First-principles data

Calculations on Se₁₀SnTa₄ (R3m, No. 160) (+1.2% (0001) biaxial strain) with PBE+D3(BJ) yield an a of 3.520 Å, a unit-cell edge length c of 93.38 Å, a crystal density of 8.113 g/cc, an average nearest-neighbor distance of 2.634 Å, a smallest first-neighbour distance of selenium of 2.614 Å and a distance from Se to its farthest first-shell neighbor of 2.705 Å.